Task: estimate the r2SCAN result for zincblende AlP (space group F-43m) (under uniaxial strain of +1.2% in the [110] direction).
Answer: frequency of the lowest Γ-point optical mode (negative values denote imaginary frequencies) 434.3 cm-1